Calculated properties

When interstitial Ni in stibnite Sb2S3 (space group Pnma) is calculated with r²SCAN+rVV10 (remark: a lower state may be missing), the unpaired electron number in the q = +3 state is 1, the unpaired electron number in the q = +2 state is 0.0, the unpaired electron number in the q = +1 state is 1, the unpaired electron number in the q = 0 state is 0.0 and the unpaired electron number in the q = -2 state is 0.0.
We ran DFT-r2SCAN on a sodium dopant on an aluminum site (Na<sub>Al</sub>) in Al7 B1 N8 (space group Cm, monoclinic) (atomically ordered alloy, substitution at the 4b Wyckoff site, 4 neighbouring N atoms, average site–N distance 1.90 Å) (remark: a lower state may be missing) and found that its unpaired electron number in the q = -1 state is 1 and its unpaired electron number in the q = -2 state is 0.0.